Calculated properties

Crystal	System	Method	Remark	Result
dissociation of surface-bound cyclo[C(CHCH3)CHCHCHCH] into cyclo[C(CHCH2)CHCHCHCH]* and H* on Ni2Al3(10-11) terminated by Al	-	harmonic transition-state theory on optB88-vdW//rev-vdW-DF2	the same calculation in rev-vdW-DF2 missed its lab check on barriers	base-10 logarithm of the forward reaction rate constant in s⁻¹ at 200 °C 1.4; base-10 logarithm of the forward reaction rate constant in s⁻¹ at 300 °C 3.4; base-10 logarithm of the forward reaction rate constant in s⁻¹ at 400 °C 4.9; log10 of the reverse rate constant in s⁻¹ at 300 °C, per site at unit coverages 1.0; log10 of the reaction probability per gas-surface collision at 300 °C 0.0
bond scission of adsorbed SiHF3 that gives SiF3* and H* on rhodium (100)	-	harmonic transition-state theory on rev-vdW-DF2	this method missed its lab check on barriers; it probably has a faster way to split; no saddle was found on the path	base-10 logarithm of the forward reaction rate constant in s⁻¹ at 200 °C 12.4; base-10 logarithm of the forward reaction rate constant in s⁻¹ at 300 °C 12.6; base-10 logarithm of the forward reaction rate constant in s⁻¹ at 400 °C 12.7; log10 of the reverse rate constant in s⁻¹ at 300 °C, per site at unit coverages 0.6; log10 of the reaction probability per gas-surface collision at 300 °C -1.0
bond scission in SiCl4* yielding SiCl3* + Cl* on Si-terminated NiSi2(111) after adsorption of an additional 15.6 Si atoms nm⁻²	1.15 nm² cell	harmonic transition-state theory on optB88-vdW//rev-vdW-DF2	the same calculation in rev-vdW-DF2 missed its lab check on clean surfaces' barriers; may be too fast, as any rise to the separated fragments isn't counted	base-10 logarithm of the forward reaction rate constant in s⁻¹ at 200 °C 6.3; base-10 logarithm of the forward reaction rate constant in s⁻¹ at 300 °C 7.4; base-10 logarithm of the forward reaction rate constant in s⁻¹ at 400 °C 8.1; log10 of the reaction probability per gas-surface collision at 300 °C -4.7
the reaction SiCl2N(CH3)2* → SiClN(CH3)2* + Cl* on Sc/Si-terminated ScSi(010) (axes c < a < b)	-	harmonic transition-state theory on r2SCAN+rVV10//rev-vdW-DF2	the same calculation in rev-vdW-DF2 missed its lab check on barriers; the saddle has no imaginary mode on a rigid slab	base-10 logarithm of the forward reaction rate constant in s⁻¹ at 200 °C 12.3; base-10 logarithm of the forward reaction rate constant in s⁻¹ at 300 °C 12.3; base-10 logarithm of the forward reaction rate constant in s⁻¹ at 400 °C 12.3; log10 of the reverse rate constant in s⁻¹ at 300 °C, per site at unit coverages 6.5
reaction ZrCpCl3* + Si* → ZrCpCl2* + SiCl* on Si-terminated ZrSi2(021) (axes c < a < b)	-	harmonic transition-state theory on RPBE//rev-vdW-DF2	-	common logarithm of the rate constant of the forward reaction in s⁻¹ per site, at 200 °C and unit coverages 7.0; common logarithm of the rate constant of the forward reaction in s⁻¹ per site, at 300 °C and unit coverages 7.9; common logarithm of the rate constant of the forward reaction in s⁻¹ per site, at 400 °C and unit coverages 8.5; log10 of the reverse rate constant in s⁻¹ at 300 °C, per site at unit coverages 2.4
elementary step Al(CH3)2Cl* → Al(CH3)2* + Cl* on Al3Ta(110) (Al termination) with N(CH3)2 pre-adsorbed at 3.6 per nm²	1.4 nm² cell	harmonic transition-state theory on RPBE//rev-vdW-DF2	the layer rearranges into a higher form than its reference, and a lower one may exist; may be too fast, as any rise to the separated fragments isn't counted; the reactant is unbound in this method, so this means little	base-10 logarithm of the forward reaction rate constant in s⁻¹ at 200 °C 9.0; base-10 logarithm of the forward reaction rate constant in s⁻¹ at 300 °C 9.8; base-10 logarithm of the forward reaction rate constant in s⁻¹ at 400 °C 10.4
bond scission of adsorbed NH2NH that gives NH2N* and H* on iridium (100)	-	harmonic transition-state theory on RPBE//rev-vdW-DF2	-	base-10 logarithm of the forward reaction rate constant in s⁻¹ at 200 °C 6.0; base-10 logarithm of the forward reaction rate constant in s⁻¹ at 300 °C 7.5; base-10 logarithm of the forward reaction rate constant in s⁻¹ at 400 °C 8.6; log10 of the reverse rate constant in s⁻¹ at 300 °C, per site at unit coverages 2.8
reaction Al(iPr-amd)(C2H5)2* → Al(C2H5)2* + iPr-amd* on Al-terminated NiAl(100)	iPr-amd: N,N'-diisopropylacetamidinate	harmonic transition-state theory on optB88-vdW//rev-vdW-DF2	the same calculation in rev-vdW-DF2 missed its lab check on barriers; a bond is so stretched that an adsorbate may be little more than its pieces	base-10 logarithm of the forward reaction rate constant in s⁻¹ at 200 °C 8.6; base-10 logarithm of the forward reaction rate constant in s⁻¹ at 300 °C 9.4; base-10 logarithm of the forward reaction rate constant in s⁻¹ at 400 °C 10.0
reaction NiCp2* → Ni(Cp)* + (Cp)* on Ni(111)	-	harmonic transition-state theory on r2SCAN+rVV10//rev-vdW-DF2	the same calculation in rev-vdW-DF2 missed its lab check on barriers; the path may rise further; only an estimate, as no saddle converged	base-10 logarithm of the forward reaction rate constant in s⁻¹ at 200 °C 7.4; base-10 logarithm of the forward reaction rate constant in s⁻¹ at 300 °C 8.1; base-10 logarithm of the forward reaction rate constant in s⁻¹ at 400 °C 8.7; log10 of the reverse rate constant in s⁻¹ at 300 °C, per site at unit coverages -6.9; log10 of the reaction probability per gas-surface collision at 300 °C 0.0
elementary step SiH2I2* → SiHI2* + H* on CoSi2(111) (Si termination) with CO pre-adsorbed at 3.6 per nm²	1.12 nm² cell	harmonic transition-state theory on r2SCAN+rVV10//rev-vdW-DF2	the same calculation in rev-vdW-DF2 missed its lab check on clean surfaces' barriers	base-10 logarithm of the forward reaction rate constant in s⁻¹ at 200 °C 6.5; base-10 logarithm of the forward reaction rate constant in s⁻¹ at 300 °C 7.6; base-10 logarithm of the forward reaction rate constant in s⁻¹ at 400 °C 8.3; log10 of the reverse rate constant in s⁻¹ at 300 °C, per site at unit coverages 1.0; log10 γ (reaction probability per gas-phase collision with the surface, no blocking by the layer, 300 °C) -4.7
surface step MoO2I2* + Si* → MoO2I* + SiI* on an Mo(321) slab carrying 5.4 preadsorbed Si atoms per nm²	1.11 nm² cell	harmonic transition-state theory on rev-vdW-DF2	this method missed its lab check on clean surfaces' barriers; it may split as it lands; may be too fast, as any rise to the separated fragments isn't counted	common logarithm of the rate constant of the forward reaction in s⁻¹ per site, at 200 °C and unit coverages 4.6; common logarithm of the rate constant of the forward reaction in s⁻¹ per site, at 300 °C and unit coverages 6.0; common logarithm of the rate constant of the forward reaction in s⁻¹ per site, at 400 °C and unit coverages 7.0
step Si3H8* + I* -> SiH3SiH2SiH2* + HI* on Si-terminated tetragonal MoSi2(112) at 5.6 I per nm² precoverage	1.24 nm² cell	harmonic transition-state theory on RPBE//rev-vdW-DF2	the surface itself rearranges; the layer rearranges into a higher form than its reference, and a lower one may exist; the barrier may be far too high, as the path may not begin at the reactant's lowest pose; the search may have missed a lower arrangement of the layer	common logarithm of the rate constant of the forward reaction in s⁻¹ per site, at 200 °C and unit coverages -6.7; common logarithm of the rate constant of the forward reaction in s⁻¹ per site, at 300 °C and unit coverages -3.4; common logarithm of the rate constant of the forward reaction in s⁻¹ per site, at 400 °C and unit coverages -1.0; log10 of the reverse rate constant in s⁻¹ at 300 °C, per site at unit coverages 2.7
bond scission of adsorbed PtHF5 that gives PtF5* and H* on platinum (111)	-	harmonic transition-state theory on RPBE//rev-vdW-DF2	the path may rise further; only an estimate, as no saddle converged; further bonds break past the saddle	base-10 logarithm of the forward reaction rate constant in s⁻¹ at 200 °C -1.2; base-10 logarithm of the forward reaction rate constant in s⁻¹ at 300 °C 1.2; base-10 logarithm of the forward reaction rate constant in s⁻¹ at 400 °C 2.8; log10 of the reverse rate constant in s⁻¹ at 300 °C, per site at unit coverages 1.4
the reaction TaBr5* + Si* → TaBr4* + SiBr* on Si-terminated TaSi2(10-12) precovered with 11.8 Si per nm²	1.53 nm² cell	harmonic transition-state theory on r2SCAN+rVV10//rev-vdW-DF2	the same calculation in rev-vdW-DF2 missed its lab check on clean surfaces' barriers; the surface itself rearranges; may be too fast, as any rise to the separated fragments isn't counted	common logarithm of the rate constant of the forward reaction in s⁻¹ per site, at 200 °C and unit coverages 4.3; common logarithm of the rate constant of the forward reaction in s⁻¹ per site, at 300 °C and unit coverages 5.9; common logarithm of the rate constant of the forward reaction in s⁻¹ per site, at 400 °C and unit coverages 6.9
reaction Al(N(CH3)2)2(acac)* → Al(N(CH3)2)(acac)* + N(CH3)2* on Al/Cu-terminated η2-CuAl(001) (axes b < c < a)	acac: acetylacetonate	harmonic transition-state theory on RPBE//rev-vdW-DF2	-	base-10 logarithm of the forward reaction rate constant in s⁻¹ at 200 °C 10.2; base-10 logarithm of the forward reaction rate constant in s⁻¹ at 300 °C 10.8; base-10 logarithm of the forward reaction rate constant in s⁻¹ at 400 °C 11.3; log10 of the reverse rate constant in s⁻¹ at 300 °C, per site at unit coverages 10.2; log10 of the reaction probability per gas-surface collision at 300 °C -5.1
elementary step Zr(CH3)* → Zr(CH2)* + H* on D0₂₃-type ZrAl3(110) with Al termination	-	harmonic transition-state theory on rev-vdW-DF2	this method missed its lab check on barriers; the barrier may be too low, as DFT didn't follow the whole path	base-10 logarithm of the forward reaction rate constant in s⁻¹ at 200 °C 3.3; base-10 logarithm of the forward reaction rate constant in s⁻¹ at 300 °C 4.6; base-10 logarithm of the forward reaction rate constant in s⁻¹ at 400 °C 5.5; log10 of the reverse rate constant in s⁻¹ at 300 °C, per site at unit coverages 7.2
reaction SiHCl3* → SiCl3* + H* on Si-terminated IrSi(011) (axes b < a < c) precovered with 19.1 Ir per nm²	1.57 nm² cell	harmonic transition-state theory on optB88-vdW//rev-vdW-DF2	the same calculation in rev-vdW-DF2 missed its lab check on clean surfaces' barriers; the surface itself rearranges; it may split as it lands; may be too fast, as any rise to the separated fragments isn't counted; further bonds break past the saddle	base-10 logarithm of the forward reaction rate constant in s⁻¹ at 200 °C 9.3; base-10 logarithm of the forward reaction rate constant in s⁻¹ at 300 °C 9.9; base-10 logarithm of the forward reaction rate constant in s⁻¹ at 400 °C 10.2
the reaction SiCl4* → SiCl3* + Cl* on Si-terminated Mo3Si(110) precovered with 7.4 Br per nm²	1.35 nm² cell	harmonic transition-state theory on RPBE//rev-vdW-DF2	the saddle has no imaginary mode on a rigid slab; the layer rearranges into a higher form than its reference, and a lower one may exist; a lower path may have been missed; may be too fast, as any rise to the separated fragments isn't counted; the reactant is unbound in this method, so this means little	base-10 logarithm of the forward reaction rate constant in s⁻¹ at 200 °C -28.1; base-10 logarithm of the forward reaction rate constant in s⁻¹ at 300 °C -21.1; base-10 logarithm of the forward reaction rate constant in s⁻¹ at 400 °C -16.2
the reaction Ru(CH3)(CO)2* → Ru(CH3)(CO)* + CO* on Ru(0001)	-	harmonic transition-state theory on RPBE//rev-vdW-DF2	a ligand is bound by another atom than usual	base-10 logarithm of the forward reaction rate constant in s⁻¹ at 200 °C 11.8; base-10 logarithm of the forward reaction rate constant in s⁻¹ at 300 °C 12.0; base-10 logarithm of the forward reaction rate constant in s⁻¹ at 400 °C 12.2
the reaction Ti(CH3CH(CH3)O)4* → Ti(CH3CH(CH3)O)3(CH3C(CH3)O)* + H* on Si-terminated C54-TiSi2(111) precovered with 3.3 N(CH3)2 per nm²	1.82 nm² cell	harmonic transition-state theory on rev-vdW-DF2	this method missed its lab check on clean surfaces' barriers; may be too fast, as any rise to the separated fragments isn't counted	base-10 logarithm of the forward reaction rate constant in s⁻¹ at 200 °C -3.3; base-10 logarithm of the forward reaction rate constant in s⁻¹ at 300 °C -0.3; base-10 logarithm of the forward reaction rate constant in s⁻¹ at 400 °C 1.8; log10 γ (reaction probability per gas-phase collision with the surface, no blocking by the layer, 300 °C) -11.9
the reaction NiCp(NO)* → Ni(NO)* + (Cp)* on Ni/Si-terminated NiSi(111) precovered with 1.9 (Cp) per nm²	1.54 nm² cell	harmonic transition-state theory on rev-vdW-DF2	this method missed its lab check on clean surfaces' barriers; the surface itself rearranges; only an estimate, as no saddle converged; may be too fast, as any rise to the separated fragments isn't counted	base-10 logarithm of the forward reaction rate constant in s⁻¹ at 200 °C -3.5; base-10 logarithm of the forward reaction rate constant in s⁻¹ at 300 °C -0.7; base-10 logarithm of the forward reaction rate constant in s⁻¹ at 400 °C 1.3; log10 γ (reaction probability per gas-phase collision with the surface, no blocking by the layer, 300 °C) 0.0
the reaction HfNCl* → HfCl* + N* on Hf/N-terminated HfN(100)	-	harmonic transition-state theory on r2SCAN+rVV10//rev-vdW-DF2	the same calculation in rev-vdW-DF2 missed its lab check on barriers	base-10 logarithm of the forward reaction rate constant in s⁻¹ at 200 °C -23.3; base-10 logarithm of the forward reaction rate constant in s⁻¹ at 300 °C -17.0; base-10 logarithm of the forward reaction rate constant in s⁻¹ at 400 °C -12.5; log10 of the reverse rate constant in s⁻¹ at 300 °C, per site at unit coverages 7.6
*SiBr2I2 → *SiBr2I + *I on Mo5Si3(110) (Si-terminated)	-	harmonic transition-state theory on r2SCAN+rVV10//rev-vdW-DF2	the same calculation in rev-vdW-DF2 missed its lab check on barriers; a much lower path may exist; DFT didn't follow the whole path	base-10 logarithm of the forward reaction rate constant in s⁻¹ at 200 °C -5.5; base-10 logarithm of the forward reaction rate constant in s⁻¹ at 300 °C -2.3; base-10 logarithm of the forward reaction rate constant in s⁻¹ at 400 °C 0.0; log10 of the reverse rate constant in s⁻¹ at 300 °C, per site at unit coverages -5.9; log10 of the reaction probability per gas-surface collision at 300 °C -0.1
CH4* → CH3* + H* on Al/Co-terminated CoAl(110) with 6.6 preadsorbed Al(CH3) per nm²	0.91 nm² cell	harmonic transition-state theory on optB88-vdW//rev-vdW-DF2	the same calculation in rev-vdW-DF2 missed its lab check on clean surfaces' barriers; the barrier may be too high, as the path starts above the reactants' lowest state	base-10 logarithm of the forward reaction rate constant in s⁻¹ at 200 °C -4.0; base-10 logarithm of the forward reaction rate constant in s⁻¹ at 300 °C -1.5; base-10 logarithm of the forward reaction rate constant in s⁻¹ at 400 °C 0.2; log10 γ (reaction probability per gas-phase collision with the surface, no blocking by the layer, 300 °C) -12.9